Computed values

RPBE//rev-vdW-DF2 run on reaction Rh(acac)(cod)* + O* → Rh(cod)* + CH3C(O)2CHC(CH3)O* on Rh(100), acac: acetylacetonate, cod: 1,5-cyclooctadiene (remark: this method puts whole depositions too far uphill) finished: reaction energy relative to isolated adsorbed species, without coadsorbate interactions = -0.24 eV
r²SCAN+rVV10 run on otherwise H-saturated Si(111), reaction F* + H* → HF(g) (recombinative desorption) at two neighbouring top atoms (Ge-F and Ge-H), surface cell area 1.15 nm² (remark: not checked against measurements; a state with two lone dangling bonds may have a lower, spin-polarized form) finished: energy change of reaction, final state = separated products = 2.13 eV, ΔE_r to the adsorbed product state, prior to desorption = 1.73 eV, energy of desorption of the gaseous product = 0.40 eV
r²SCAN on r²SCAN+rVV10 geometries run on amorphous InGaZnO4, reaction Zn-O + HCl → Zn-Cl + H-O of one molecule with one Zn-O bond, at one 1.92 Å bond picked for a low transition state, with the attacked Zn bonded to 4 O, and the leaving O to 2 Ga and 1 Zn at angles of 122° and 123° to the bond (remark: the same calculation in r2SCAN+rVV10 missed its lab check on reaction energies; a learned potential made the glass; other bonds change too; the search is unsure in glasses with a metal; the molecule falls apart with no barrier; the attacked bond doesn't fully break; the energy may include a settling of the glass) finished: E(product) − E(empty glass) − E(free molecule) = -0.12 eV
rev-vdW-DF2 run on the reaction CH2N* → HCN* + H* on Al-terminated D023-ZrAl3(110) (remark: not checked against measurements) finished: reaction energy relative to isolated adsorbed species, without coadsorbate interactions = 0.66 eV
r²SCAN+rVV10//rev-vdW-DF2 run on the reaction Ni(CH2CHCH2)(Cp)* → Ni(CH2CHCH)(Cp)* + H* on Al-terminated NiAl(100) (remark: this method puts whole depositions too far uphill) finished: reaction energy relative to isolated adsorbed species, without coadsorbate interactions = -0.42 eV
optB88-vdW//rev-vdW-DF2 run on the reaction HCOOH* → HCOO* + H* on Ru(0001) precovered with 2.9 PF3 per nm², 1.02 nm² cell (remark: not checked against measurements) finished: reaction energy relative to isolated adsorbed species, without coadsorbate interactions = -0.97 eV
optB88-vdW//rev-vdW-DF2 run on Ru(C2H5)F4* fragmentation step giving RuF4* + C2H5* on a RuAl(110) slab with an Al/Ru mixed termination (remark: this method puts whole depositions too far uphill) finished: reaction energy relative to isolated adsorbed species, without coadsorbate interactions = -0.25 eV
optB88-vdW//rev-vdW-DF2 run on splitting of surface-bound Si2H6 into surface-bound SiH3SiH2 and H on the Ni/Si-terminated (111) face of NiSi already carrying 2.6 PF3 adsorbates per square nanometer, 1.16 nm² surface supercell (remark: not checked against measurements) finished: reaction energy relative to isolated adsorbed species, without coadsorbate interactions = -1.22 eV
RPBE//rev-vdW-DF2 run on the reaction Ir(C2H4)2* → Ir(C2H4)* + C2H4* on Ir(100) (remark: this method puts whole depositions too far uphill; a bond is so stretched that an adsorbate may be little more than its pieces) finished: reaction energy relative to isolated adsorbed species, without coadsorbate interactions = -0.37 eV
RPBE//rev-vdW-DF2 run on acac* → CH3C(O)CC(CH3)O* + H* step on the Co/Si-terminated (110) facet of CoSi2, acac: acetylacetonate (remark: not checked against measurements; the surface itself rearranges) finished: reaction energy relative to isolated adsorbed species, without coadsorbate interactions = 0.23 eV
rev-vdW-DF2 run on Br atom transfer from adsorbed SiBr3CH3 to the Si-terminated Mo5Si3(110) surface, leaving SiBr2CH3* (remark: not checked against measurements; an adsorbed state has a lower form, perhaps behind a barrier) finished: reaction energy relative to isolated adsorbed species, without coadsorbate interactions = -1.65 eV
rev-vdW-DF2 run on decomposition of chemisorbed or physisorbed SiH2N(CH3)2 to surface-bound SiHN(CH3)2 and H on Si/Ti-terminated Ti5Si3(0001) (remark: not checked against measurements; the program warned about an electronic state) finished: reaction energy relative to isolated adsorbed species, without coadsorbate interactions = -0.75 eV
HSE06-D3(BJ)//r²SCAN+rVV10 run on bare (001) surface of monoclinic HfO2, etch step *HfF2 + HF(g) → *HfF2-F + H (on 1 O), where F is shared with Hf (HF splitting its H-F bond; once the site has reacted with 2 HF), surface unit cell of 1.06 nm² (remark: not checked against measurements; the product is barely a minimum; the surface is metastable, as it has a lower form) finished: E(product) − E(separated reactants) = -0.07 eV
optB88-vdW//rev-vdW-DF2 run on the reaction SiH3Cl* → SiH3* + Cl* on Si-terminated PtSi(011) (axes b < a < c) precovered with 3.8 CH3 per nm², 1.58 nm² cell (remark: not checked against measurements) finished: reaction energy relative to isolated adsorbed species, without coadsorbate interactions = -1.32 eV
optB88-vdW//rev-vdW-DF2 run on reaction Al(N(CH3)2)I2* → Al(N(CH3)2)I* + I* on Al/Cu-terminated η2-CuAl(001) (axes b < c < a) (remark: this method puts whole depositions too far uphill) finished: reaction energy relative to isolated adsorbed species, without coadsorbate interactions = -0.19 eV
RPBE//rev-vdW-DF2 run on the reaction Ni(Me-amd)2* + H* → Ni(Me-amd)* + HMe-amd* on Ni(111), HMe-amd: N,N'-dimethylacetamidine, Me-amd: N,N'-dimethylacetamidinate (remark: this method puts whole depositions too far uphill) finished: reaction energy relative to isolated adsorbed species, without coadsorbate interactions = -0.20 eV
r²SCAN+rVV10//rev-vdW-DF2 run on reaction Al(N(CH3)2)3I* → Al(N(CH3)2)3* + I* on Al/Cu-terminated θ-CuAl2(101) (remark: this method puts whole depositions too far uphill) finished: reaction energy relative to isolated adsorbed species, without coadsorbate interactions = -0.49 eV
HSE06-D3(BJ)//r²SCAN+rVV10 with a ωB97M-V cluster correction run on α-quartz SiO2(10-10) with 7.6 vicinal silanols per nm², etch step (*O)3SiF + HF(g) + NH3(g) → (*O)2SiF2 + *OH + NH3(g) (HF breaking the Si-O back bond, with NH3 as the proton's relay), 1.31 nm² cell (remark: not checked against measurements; the reference surface relaxed to a lower form) finished: reaction energy from separated reactants to separated products = 0.17 eV, energy of reaction from infinitely separated reactants to surface-bound products prior to desorption = -0.16 eV
r²SCAN+rVV10 run on 2×1 reconstruction of the clean Si(001) surface, reaction Bi (adatom) + Si (top layer) → Bi (top layer) + Si (adatom) (an adatom's exchange into the top layer), surface cell area 2.36 nm² (remark: not checked against measurements) finished: reaction energy = -0.12 eV
optB88-vdW//rev-vdW-DF2 run on reaction MoO2(acac)2* → MoO2(CH3C(O)CHC(CH2)O)(acac)* + H* on Mo(321), acac: acetylacetonate (remark: this method puts whole depositions too far uphill) finished: reaction energy relative to isolated adsorbed species, without coadsorbate interactions = -1.28 eV
rev-vdW-DF2 run on the reaction Al(dmap)I2* → AlI2* + dmap* on Al-terminated Ni2Al3(10-11), dmap: 1-dimethylamino-2-propoxide (remark: this method puts whole depositions too far uphill) finished: reaction energy relative to isolated adsorbed species, without coadsorbate interactions = -0.32 eV
r²SCAN+rVV10 run on Ge(111), with one H on each top Ge atom, etch step (*Ge)GeBr3 + Br(g) → *Ge• + GeBr4(g) (Br• breaking the last Ge-Ge back bond; once the site has reacted with 2 HBr), 1.25 nm² cell (remark: not checked against measurements; its electronic state is in doubt; without the halogen atom's spin-orbit coupling) finished: energy change from the separated reactants to the products as adsorbed, desorption not included = -1.91 eV
RPBE//rev-vdW-DF2 run on Ta(CH3)(NH)Cl* → Ta(NH)Cl* + CH3* on TaN(10-11) (ε phase, N-term.) (remark: this method puts whole depositions too far uphill) finished: reaction energy relative to isolated adsorbed species, without coadsorbate interactions = 0.05 eV
optB88-vdW//rev-vdW-DF2 run on the reaction CCHCHC(O)CCHCHC* → CCHCHCCCHCHC* + O* on Pt(111) (remark: not checked against measurements) finished: reaction energy relative to isolated adsorbed species, without coadsorbate interactions = 0.18 eV